{"formula": "AsF3", "sg": "R3m", "xc": "r2SCAN+D4", "E_form [eV/atom]": -2.3}
{"formula": "Tl3NbTe4", "sg": "I-43m", "xc": "HSE06", "calculated minimum direct band gap [eV]": 2.06, "mass density [g/cm³]": 6.83, "energy relative to competing phases [meV per atom]": 19}
{"formula": "MgZrS2", "sg": "P63/mmc", "xc": "r²SCAN", "magnetic moment [μB per atom]": 0.0}
{"formula": "Sn2PS", "sg": "P4/mmm", "xc": "r²SCAN", "cell volume per atom [Å^3/atom]": 23}